Calculated properties

Q: What does r2SCAN+rVV10 give for L12 ZrRh3 [Pm-3m]?
A: The B0 is 238 GPa.

In experiments on SmTe (Fm-3m), the Debye temperature is 151 K (NaCl type, 298 K, diffraction, X-ray Debye-Waller factors).
Task: estimate the B3LYP result for B1 samarium monotelluride (4f in valence).
Answer: Debye temperature θD 185 K